Computed values

Calculations on Ir5Ta (Cmmm, #65) with vdW-DF-cx (remark: doubtful: it includes the strain energy of another functional's geometry) yield a ΔH_f of -0.42 eV atom⁻¹.
Calculations on FeMnNi6 (P4/mmm, #123) with DFT-PBEsol yield a ΔH_f of -0.09 eV atom⁻¹.
Calculations on Co5Mn4Ni (P4/mmm, #123) with AM05 (remark: doubtful: it includes the strain energy of another functional's geometry) yield a ΔH_f of 0.13 eV atom⁻¹.
With hybrid DFT (HSE06), we obtain for Cu2Ti3 (I4/mmm, #139) (remark: doubtful: it includes the strain energy of another functional's geometry) a ΔH_f of -0.04 eV atom⁻¹.